Calculated properties

Formula  Symmetry  System  Method  Remark  Highest phonon wavenumber at q = 0 (without LO–TO splitting) [cm^-1]
Ge3SiC2  No. 44  -  GFN1-xTB (tight binding)  without LO-TO splitting  669
CsCl3  No. 166  -  PBEsol+D3(BJ)  without LO-TO splitting  276
hexagonal close-packed Lu  -  uniaxial strain ε = +1.5% along [11-20]  vdW-DF2  without LO-TO splitting  117
Ir4Zn3Si  No. 139  -  GGA-PBEsol  without LO-TO splitting  321